1. amorphous indium gallium oxide with an atomic In:Ga ratio of 1:5, Ga atom (bonded to 4 O; 3.16 Å from the defect) at an O vacancy holding two H (charge +2; as one H on metal and a hydroxyl; the missing O was bonded to 1 In and 2 Ga; nearest metals Ga at 1.8 Å, Ga at 1.9 Å, In at 2.5 Å, Ga at 3.2 Å and Ga at 3.6 Å): HSE06 on r2SCAN geometries (remark: such values missed their lab check; a learned potential made the glass) NQCC C_Q for Ga-71 -20.4 MHz
2. amorphous gallium zinc oxide with an atomic Ga:Zn ratio of 5:1, Ga atom (bonded to 4 O; 3.75 Å from the defect) at interstitial H (charge -1; as a hydroxyl; nearest metals Ga at 2.3 Å, Zn at 2.4 Å, Ga at 2.6 Å, Ga at 3.1 Å and Zn at 3.2 Å): LAK on r2SCAN geometries (remark: such values missed their lab check; a learned potential made the glass; metals trap two of the electrons) NQCC C_Q for Ga-71 -17.4 MHz
3. amorphous In-Ga-Zn oxide (In:Ga:Zn = 1:4:1), Ga atom (with a share of the trapped electrons; neighbours O at 1.85, 1.90 and 2.00 Å; nearest metal In at 2.61 Å; 2.61 Å from the defect) at interstitial H (charge -1; as a hydroxyl; nearest metals Ga at 2.3 Å, Ga at 2.4 Å, Ga at 2.6 Å, Ga at 2.7 Å and Ga at 2.8 Å): HSE06 on r2SCAN geometries (remark: such values missed their lab check; a learned potential made the glass; metals trap two of the electrons, and in HSE06 such forms are almost never as stable as charge +1; includes a lasting rearrangement of the glass) NQCC C_Q for Ga-71 20.2 MHz, quadrupolar asymmetry 0.71
4. amorphous In-Ga-Zn oxide (In:Ga:Zn = 2:3:1), Ga atom (bonded to 4 O; 3.86 Å from the defect) at an O vacancy holding one H (charge -1; as H on metal; the missing O was bonded to 1 In and 2 Ga; nearest metals In at 1.8 Å, Ga at 1.8 Å, Ga at 2.4 Å, Zn at 2.8 Å and In at 2.9 Å): LAK on r2SCAN geometries (remark: such values missed their lab check; a learned potential made the glass; metals trap two of the electrons, and in HSE06 such forms are almost never as stable as charge +1) NQCC C_Q for Ga-71 13.3 MHz